Calculated properties

PdFe2I8 in No. 12 by r²SCAN+U+rVV10 -> conduction-band effective mass 8.40 m₀